Simulation summary

We ran LDA on a neutral H interstitial defect (H_i) in tetragonal CaF8HfLi2 [I-4, tetragonal] (24-atom cell) and found that its theoretical energy gap between occupied and unoccupied states is 2.114 eV.
When a film, in (110) orientation, of Cl6Cs2MnTl (about 8 Å thick (on the ordered crystal's own axes), with Br for the outermost Cl) is calculated with r²SCAN, the electron work function is 5.77 eV.
We ran HSEsol on substitutional P on the S site (P_S) in orthorhombic Pd3S [Cmcm, orthorhombic] (25% P) and found that its near-Fermi-level density of states (DOS, window half-width ≈ 0.4 eV) is 0.337 states/eV per atom.
When substitutional Ta on the Ti site (Ta_Ti) in rhombohedral Co3NiTi2 [R-3m, rhombohedral] (1 in 8) is calculated with HSE06 (remark: doubtful: the cells may be in different spin or electronic states, so their differences needn't come from the stated change), the near-Fermi-level density of states (DOS, window half-width ≈ 0.4 eV) is 0.498 states/eV per atom.
We ran HSE12s on a film, in (101) orientation, of Ga10La2Pd (about 13 Å thick (on the ordered crystal's own axes), with In for the outermost Ga) and found that its theoretical electronic band gap is 0.00 eV.
When RbNa2SbO4 [I-42m] is calculated with MACE-MPA-0 (machine-learned potential), the formation enthalpy is -1.73 eV atom⁻¹.
When a 2D slab of monoclinic ordered W0.2Mo0.8S2 [Cm, monoclinic] (1 layer) is calculated with PET-OMat-S+D3(BJ) (machine-learned potential), the energy of cleavage is 0.49 J/m².
We ran PBEsol on substitutional Ga on the Cu site (Ga_Cu) in monoclinic Cu2Na3O6Sb [C2/m, monoclinic] (1 in 6) (remark: not the ground state) and found that its net spin magnetization integrated over the cell is 4 Bohr magnetons and its highest spin magnetic moment among all atomic sites is 0.529 Bohr magnetons.
We ran r²SCAN on a neutral N monovacancy (V_N) (site 2 of 2) in wurtzite-derived BeN2Si (32-atom cell) and found that its net spin magnetization integrated over the cell is 1 Bohr magnetons and its highest spin magnetic moment among all atomic sites is 0.183 Bohr magnetons.
We ran PBEsol on the (110) facet of cubic AlCoIrMg [F-43m, cubic] (8.4 Å film) and found that its avg. NN distance r_NN is 2.519 angstrom, its geometric slab thickness excluding atomic radii is 7.211 angstrom and its shortest nearest-neighbor distance is 2.461 angstrom.
We ran MEAM (force field) on tetragonal Fe7Mn [I4/mmm, tetragonal] and found that its lowest ω_opt(Γ) (< 0 if imaginary) is 148.6 cm⁻¹.
Measurements on PtS (tetragonal, B17, P42/mmc) find an optical gap of 0.8 eV (polycrystal). We ran r²SCAN on tetragonal PtS [P42/m, tetragonal] and found that its theoretical electronic band gap is 0.39 eV.
When a film, in (100) orientation, of Co2Ge (about 7 Å thick, with Ir for the outermost Co) is calculated with PBEsol+DMFT, the largest local d moment surviving at long times in the paramagnet is 0.968 Bohr magnetons, the largest equal-time local magnetic moment of any d shell is 1.635 Bohr magnetons and the mass enhancement m*/m is 1.990.
We ran r²SCAN50 on rhombohedral IrO12Y6 [R-3, rhombohedral] and found that its theoretical energy gap between occupied and unoccupied states is 5.701 eV and its highest spin magnetic moment among all atomic sites is 1.450 Bohr magnetons.
We ran HSE06 on a neutral Sb monovacancy (V_Sb) in hexagonal C2SbSc3 [P63/mmc, hexagonal] (36-atom cell) (remark: doubtful: the average over energy may be far from the value at the Fermi level itself, and can even change the other way) and found that its near-Fermi-level density of states (DOS, window half-width ≈ 0.4 eV) is 0.422 states/eV per atom.
We ran r²SCAN+SOC on substitutional Li on the Al site (Li_Al) (site 4 of 4) in monoclinic Al8Mo3 [C2/m, monoclinic] (1 in 24) and found that its near-Fermi-level density of states (DOS, window half-width ≈ 0.4 eV) is 0.281 states/eV per atom.